Calculated properties

When tetragonal YRh₄CuGa₂ (P4/mmm, #123) is calculated with r2SCAN, the formation energy from the elements is -0.63 eV/atom.
When monoclinic Cs₂Hg₂Te₂S (C2/m, #12) is calculated with r2SCAN+rVV10, the formation energy from the elements is -0.76 eV/atom.
We ran r2SCAN+rVV10 on cubic SrY₆Te₈ (Fm3̄m, #225) and found that its formation energy from the elements is -1.66 eV/atom.
We ran r2SCAN+rVV10 on trigonal Rb₃HCl₂ (P3̄m1, #164) and found that its formation energy from the elements is -1.60 eV/atom.